Mo3Se4 in R-3, (2-1-13) surface / r2SCAN+rVV10 / workfunction 5.40 eV
Gd2Co2Al in Immm, (011) surface / r²SCAN / workfunction 3.07 eV
Th2PdSi3 in Fmmm, (012) surface / r2SCAN+rVV10 / workfunction 3.75 eV
(110)-oriented TlCe3O surface in Pm-3m / r2SCAN+rVV10 / workfunction 3.01 eV
(081)-oriented Nb2Hf3B6 surface in Cmmm / r²SCAN / workfunction 4.41 eV
(110)-oriented AlPdSc2 surface in P4/mmm / r²SCAN / workfunction 3.85 eV
(001)-oriented parkerite-type Bi2Rh3Se2 surface / r²SCAN / workfunction 4.42 eV
(041)-oriented PtNi4La surface in Cmmm / r²SCAN / workfunction 3.75 eV
Ta3P in P42/n, (110) surface / r²SCAN / workfunction 3.49 eV
(221)-oriented L12 Rh3Sc surface / r²SCAN / workfunction 4.14 eV
(110)-oriented Ga2Co3Fe surface in P4/mmm / r²SCAN / workfunction 4.82 eV
(010)-oriented CuTi2N surface in Cmcm / r²SCAN / workfunction 4.74 eV